Simulation summary

PET-OMAD-S (machine-learned potential) predicts that AlAuZr [#216] (remark: without LO-TO splitting) has a highest optical phonon frequency at Γ of 262 1/cm.

HSE06 gives CsGeH3 [R3m] a calculated minimum direct band gap of 2.764 eV and a directional harmonic mean hole mass ⟨1/mh*⟩⁻¹ of 0.476 m_0.

PET-OMat-S (machine-learned potential) predicts that BiBaLi2P [#107] has a Voigt–Reuss–Hill shear modulus of 31.70 GPa, a Young's modulus (Voigt–Reuss–Hill average) of 73.30 GPa, a C11 of 84.69 GPa, a C12 of 16.90 GPa, a C13 of 4.75 GPa and a C33 of 97.48 GPa.

r²SCAN predicts that InNaCs2Br2Cl4 [#139] has a density of 3.731 g cm⁻³, an average nearest-neighbor distance ⟨dNN⟩ of 2.832 angstrom, a length of lattice vector a of 7.512 angstrom, a lattice parameter c of 11.12 angstrom, an average distance d_avg from Cl to the 2 nearest atoms of 2.656 angstrom and an average distance d_avg from Br to the 2 nearest atoms of 2.781 angstrom.